{"formula": "MnCoPt2Pd2Ni10", "sg": "I4/mmm, no. 139", "xc": "OFR2", "density of states within about 0.4 eV of the Fermi energy [states/eV per atom]": 1.168, "spin polarization P close to the Fermi level [%]": -47.84, "maximum site-projected spin moment [Bohr magnetons]": 3.528}
{"formula": "YZr2N3(0 0 1) surface", "sg": "I4/mmm, no. 139", "case": "7.0 Å thick", "xc": "TM", "remark": "doubtful", "electron work function [eV]": 2.51}
{"formula": "TaCo2", "sg": "Fd-3m, no. 227", "case": "Na atom occupying a Co lattice site, 1/16 substitution", "xc": "PBEsol", "lattice constant a [Å]": 6.693, "avg. dopant–NN distance (6 neighbors) [Å]": 2.429, "per-atom volume change ΔV/V0 [%]": 2.227}
{"formula": "WMoS3Se", "sg": "Imm2, no. 44", "case": "Fe atom occupying a Mo lattice site (site 1 of 2), 1/4 substitution", "xc": "r2SCAN+rVV10", "cell spin magnetic moment [Bohr magnetons]": 2.093, "maximum site-projected spin moment [Bohr magnetons]": 2.473}